Calculated properties

Within AM05, a Pb-for-Sb substitution (Pb_Sb) (site 1 of 2) in Sc₈BiSb₅ [I4̄, #82] (substituted fraction x = 1/10) (remark: doubtful: it includes the strain energy of another functional's geometry) is found to have a substitution energy of 1.16 eV.

the Sn₂GeSi (101̄0) surface [P3̄m1, #164] (hydrogen-terminated film, 11.0 Å thick) was studied in DFT (LDA), where its work function φ equals 4.28 eV.